Calculated properties

According to r²SCAN, a (100)-oriented surface of trirutile MgSb₂O₆ (4.7 Å film) has an IP of 8.41 eV.
According to GGA-PBEsol, a (100)-oriented surface of anatase (TiO₂) (5.7 Å film) has an IP of 6.89 eV. In experiments on TiO2 (anatase, I41/amd), the ionisation energy is 7.3 eV (valence band maximum relative to vacuum).